Computed values

compound & symmetry & case & method & result \\
\hline
copper mercury hafnium sulfide Cu$_2$HgHfS$_4$ & I-42m, tetragonal & - & PBEsol & incompressibility 79 GPa \\
As4 S3 Se3 & - & 2D slab, +2% uniaxial strain along the shortest lattice vector, other dimensions fixed & HSE06 & calculated energy band gap 2.93 eV \\